Computed values

Within r2SCAN ΔSCF, amorphous In-Ga-Zn oxide (In:Ga:Zn = 2:3:1) (defect-free, quenched sample 6) (remark: such values missed their lab check; a learned potential made the glass) is found to have a change in the mean binding-energy difference O 1s less In 3d (relative to crystalline In2O3) of 0.22 eV, a change in the mean binding-energy difference O 1s less Ga 2p (relative to crystalline β-Ga2O3) of -0.28 eV and a change in the mean binding-energy difference O 1s less Zn 2p (relative to crystalline ZnO) of -0.37 eV.